compound	space group	system	functional	remark	result	measured
Na3LiS4	P3m1	+2% biaxial strain in the (0001) plane	r2SCAN0	-	computed minimum vertical band gap 3.419 eV	-
CoNiSi4	C2/m	-1.5% biaxial strain in the (001) plane	SevenNet-l3i5 (machine-learned potential)	-	atomic volume 12.9 A^3/atom	-
MnFe2Co9	P4/mmm	-	PET-OMat-S (machine-learned potential)	-	min. optical phonon freq. at Γ (imag. as negative) 108.4 cm⁻¹	-
NbMo3S7Se	P3m1	at 2 GPa	LDA	-	electronic density of states near the Fermi level (within about 0.4 eV) 0.198 states/eV per atom	-
Na2WTlF6	Fm-3m	-	rev-vdW-DF2	-	atomic volume 20.7 A^3/atom	-
O3-NaRhO2	R-3m	+0.75% biaxial strain in the (0001) plane	PBEsol	-	lattice strain perpendicular to the (0001) planes -0.669 %	-
Ba2NiWO6	Fm-3m	+6.75% shear strain between [110] and [001]	MS2	-	net spin moment 0.20 μB per atom	-
Cs2PdAgF6	Fm-3m	-	PET-MAD-S 1.6 (machine-learned potential)	-	min. optical phonon freq. at Γ (imag. as negative) -69.92 cm⁻¹	-
HfWO5	C2	+1.2% biaxial strain in the (100) plane	PBEsol	-	elastic strain energy 2.500 meV atom⁻¹; average in-plane stress (tensile positive) 3.085 GPa	-
Nb2S3Se	-	2D sheet, +1.2% biaxial strain in its plane	MACE-MPA-0 (machine-learned potential)	-	elastic strain energy 2.728 meV atom⁻¹; mean normal membrane stress (tension positive) 1.112 N/m	-
CdAlTlTe4	I-4	-	HSE06@PBE	-	computed minimum vertical band gap 1.168 eV	-
CdGe4Se2Te3	I4mm	-	PBE	doubtful	electronic density of states near the Fermi level (within about 0.2 eV) 0.147 states/eV per atom	-
GaSe	P63/mmc	started as wurtzite	PBE+D3(BJ)	-	density 5.013 g/cc; average nearest-neighbor distance 2.655 angstrom; lattice parameter a 4.598 angstrom; lattice constant c 5.380 angstrom; minimum distance from Ga to any other atom 2.655 angstrom	GaSe (hexagonal, P63/mmc): density 5.03 g/cm³
R-Nb2O5	C2/m	+2% uniaxial strain along [100], other dimensions held	PBEsol	-	computed band gap 2.13 eV	unstrained Nb2O5 (amorphous): band gap 3.4 eV
TiWN	Cmmm	-	PET-OMat-S (machine-learned potential)	-	formation energy per atom -0.73 eV/atom	-
Ge3Si3N8	P-6	+1.5% biaxial strain in the (0001) plane	PBEsol	-	electron effective mass 0.35 m0	-